DFT results

## C6H8N10O10 (space group P-1), +0.5% biaxial strain in the (001) plane
r²SCAN+D4 results
calculated band gap: 2.70 eV

## HgAgNi8La4Sb6 (space group I-42m, tetragonal)
SevenNet-0 (machine-learned potential) results
formation energy: -0.61 eV per atom

## OsCr8 (space group I4/mmm, tetragonal)
r2SCAN results
volume: 11.6 Å³ per atom

## C4F6 (space group R-3m, rhombohedral), +3% biaxial strain parallel to (0001)
r²SCAN+D3(BJ) results
lowest optical phonon at the zone centre (negative if imaginary): -38.97 cm⁻¹